First-principles data

| compound | space group | case | method | remark | result |
|---|---|---|---|---|---|
| AgCu3In4Te8 | P1 | electrons | r2SCAN + SOC | The undoped crystal's own electrons and holes change the coefficient by 10 μV/K or more up to 10¹⁸ per cm³ at 600 K and up to 10¹⁸ at 900 K, and the second set's often at heavier doping and lower temperature too. Those values hang on the gap, and on giving electrons and holes the same relaxation time. r2SCAN usually makes a gap too narrow. HSE06 gives these bands a gap of 0.75 eV | maximum S²σ/τ at 300 K for abs(S) ≥ 100 μV/K 0.77 ×10¹⁰ W/(m K² s); maximum S²σ/τ at 600 K for abs(S) ≥ 100 μV/K 11 ×10¹⁰ W/(m K² s) |
| zirconium pyrophosphate | Pnnm | conduction electrons | HSE06 + SOC | - | maximum S²σ/τ at 300 K for abs(S) ≥ 100 μV/K 3.7 ×10¹⁰ W/(m K² s) |